According to DFT-r2SCAN, hexagonal HfIr₃B₄ (P6₃/m) has a formation energy of -0.6 eV/atom.
According to DFT-PBEsol, antiperovskite Cr₃GaN has a computed bandgap of 0.0 eV.
According to DFT-r2SCAN, the (010) surface of HfTiZnN (Cmcm) has a work function of 4.8 eV.
At the HSE06, as a correction to r2SCAN+U+rVV10 level, trigonal SrNiTeO₆(112̄2) surface (P312) (remark: a learned potential puts a cut that couldn't be used 0.14 J/m² lower) shows an IP (HSE06) of 7.98 eV and a hybrid-functional (HSE06) electron affinity at the most stable facet of 4.74 eV.
At the DFT-r2SCAN level, monoclinic ZnZrNb₂O₈(120) surface (P2) shows a surface energy γ of 1.1 J m⁻².
According to r2SCAN+U, Y3CoO6 (Cmc21) has a K_0 of 142 GPa.
At the DFT-r2SCAN level, tetragonal SrMg₂In₂ (I4/mmm) shows a volume per atom of 28 Å3/atom.
At the DFT-r2SCAN level, Ga3SiCN3 (Pm) shows a density of 5.48 g/cm³, a decomposition energy (negative if stable) of 52 meV per atom and an E_coh of 4.99 eV/atom.
At the r2SCAN+rVV10 level, tetragonal CuIn₂AsS₂ (I4̄m2) shows a net spin moment of 0.0 Bohr magnetons per atom.
According to r2SCAN+U, rhombohedral NiHfF₆ (R3̄) has a computed bandgap of 5.5 eV.
According to r2SCAN+U, a neutral vacancy on the oxygen sublattice (V_O) in rhombohedral Mn₃WO₆ (R3) (O-rich growth conditions) has a defect formation enthalpy ΔH_f of 5.3 eV.
At the DFT-r2SCAN level, hexagonal CaY₃ (P6̄m2) (remark: the magnetic order is undecided) shows a net spin moment of 0.1 Bohr magnetons per atom.
At the r2SCAN+U level, orthorhombic Cs₂WF₇ (Pnma) (remark: the magnetic order is undecided) shows a maximum magnetic moment on an individual atom of 0.48 μ_B, a net magnetization of 0.06 T and an energy change from FM to the most stable non-FM ordering of 0.0 meV per magnetic atom.
At the DFT-r2SCAN level, Tb2PdO4 (Cmce) (remark: 4f levels left out) shows a computed bandgap of 0.6 eV.
According to DFT-r2SCAN, hexagonal Mo₂₇C₂₆ (P6̄m2) (spin-restricted) has a volume per atom of 11 Å3/atom.
In the lab, Li2WO4 (R-3) shows an optical gap of 4.1 eV (direct-transition Tauc fit, Kubelka-Munk Tauc plot). According to DFT-r2SCAN, Li2WO4-IV (C2/c) has a computed bandgap of 4.2 eV.
At the the study of adsorption in HSE06+D4 (starting from r2SCAN's structures) level, tetragonal Zr₆Sn₂O(101) surface (P4/mnc) shows a H* adsorption energy ΔE_ads (hybrid DFT, HSE06+D4) of -1.43 eV.
According to DFT-r2SCAN, Mg3RuO6 (R3) has a shear modulus of 78 GPa and a modulus of elasticity of 202 GPa.
At the RPBE level, rhombohedral ordered Hf₀.₅Zr₀.₅N(101̄4) surface (R3̄m) shows a RPBE molecular adsorption energy of H₂O of -0.36 eV.
At the the study of doping limits (r2SCAN, against HSE06's band edges) level, monoclinic Cu₂CdGeTe₂S₂ (C2) shows a CBM energy minus n-type Fermi-level pinning energy of 0.42 eV, a p-type Fermi-level pinning energy above the valence-band maximum of 0.01 eV and a higher of the two doping limits, each measured into the gap from its band edge of 0.42 eV.
At the r2SCAN+rVV10 level, trigonal SiTe(0001) surface (P3̄m1) shows a work function of 4.6 eV.
At the DFT-HSE06 level, monoclinic MgSiAsP (Cc) shows a computed bandgap of 1.9 eV.
According to r2SCAN+rVV10, wurtz-stannite Ag₂CdGeS₄(010) surface (atoms: as cut, against: InP) has an ionisation potential from a semi-local functional of 5.24 eV, a depth of the conduction band minimum below the vacuum level in semilocal DFT of 4.18 eV, an electron injection barrier from InP (non-hybrid DFT) of 0.14 eV, a semilocal valence band offset (hole barrier) from InP of -0.14 eV and a semilocal min(CBO, VBO) vs. InP of -0.14 eV.
According to r2SCAN+rVV10, triclinic PbCuAsO₄ (P1̄) has a density of 6.61 g/cm³, a decomposition energy (negative if stable) of 16 meV per atom and an E_coh of 4.36 eV/atom.